r2SCAN run on Co2RhNi2Al5 (#38), +1% biaxial strain in the (010) plane finished: cell volume per atom = 12 A^3/atom
PET-OMat-S (machine-learned potential) run on LaZr2Pd2 (#139) finished: cell volume per atom = 24 A^3/atom